{"formula": "LiCr4Se5", "sg": "I4/m", "xc": "r2SCAN+rVV10", "ΔH_f [eV atom⁻¹]": -0.85}
{"formula": "trigonal FePtIrTe5", "sg": "P3m1, No. 156", "xc": "r2SCAN meta-GGA", "net magnetic moment μ [μ_B/atom]": 0.00}
{"formula": "sinhalite (MgAlBO4)", "xc": "G0W0@r2SCAN", "calculated E_g,dir − E_g (G0W0, no excitonic effects) [eV]": 0.09}
{"formula": "trigonal CuGeNbO5", "sg": "P3, No. 143", "case": "NSP calculation", "xc": "r2SCAN meta-GGA", "ΔH_f [eV atom⁻¹]": -1.97}